At the r²SCAN level, rhombohedral CuLaTe2 (R-3m) shows a density of 6.498 g/cm3, an average nearest-neighbor distance ⟨dNN⟩ of 3.030 Å, a length of lattice vector a of 4.471 Å, a length of lattice vector c of 20.27 Å and a ⟨d⟩ from the La site to its 6 NNs of 3.210 Å.
At the PBEsol level, Mg4SnSiO8 (C2/m) shows a density of 4.146 g/cm3, an average nearest-neighbor distance ⟨dNN⟩ of 1.900 Å, a length of lattice vector a of 10.32 Å, a b of 5.917 Å, a length of lattice vector c of 5.978 Å and a lattice parameter β (conventional cell) of 125.2 degrees.
According to PBE+D3(BJ), Mo4Se5Te3 (Cm) has a density of 7.493 g/cm3, an average nearest-neighbor distance ⟨dNN⟩ of 2.575 Å, a length of lattice vector a of 26.98 Å, a b of 3.358 Å, a length of lattice vector c of 5.797 Å and a lattice parameter β (conventional cell) of 101.4 degrees.
According to PBE, cubic Ag3Li4NaS4 (P-43m) ((001) biaxial strain, ε = -1%) has a density of 3.796 g/cm3, an average nearest-neighbor distance ⟨dNN⟩ of 2.603 Å, a minimum first-shell distance around Li of 2.580 Å, a distance from lithium to the furthest atom in its first coordination sphere of 2.626 Å and a perpendicular strain ε⊥ along the (001) normal of 0.937 %.